Computed values

hybrid DFT (HSE06) gives interstitial H near the interface of amorphous Al2O3 on ZnO(11-20) (1.8 Å inside a-Al<sub>2</sub>O<sub>3</sub> from interface 1, coordinated by 1 O (q = +1) or 1 Al (q = -1)) (remark: one site in one model; a metastable level; this method missed its lab check) a 0/-1 trap level above the ZnO valence band edge of 1.70 eV, an energy from the 0/-1 defect transition level up to the ZnO CBM of 0.82 eV, a (0/-1) charge transition level above the a-Al<sub>2</sub>O<sub>3</sub> VBM of 1.55 eV and a trap depth below the conduction band of amorphous Al<sub>2</sub>O<sub>3</sub>, 0/-1 transition of 3.89 eV.